Calculated properties

## a-InGaZnO4 cooled at a rate of 3 × 10¹² K/s, O atom (bonded to 2 In and 2 Zn; 3.53 Å from the defect) at an O vacancy holding one H (charge +1; as H on metal; the missing O was bonded to 3 In; nearest metals In at 1.9 Å, In at 2.2 Å, In at 2.3 Å, Ga at 2.9 Å and Ga at 3.5 Å)
r2SCAN results
remark: such values missed their lab check; a learned potential made the glass; the sign means little, as η is near 1
nuclear quadrupole coupling constant C_Q of ¹⁷O: 1.09 MHz
quadrupole asymmetry parameter η: 0.96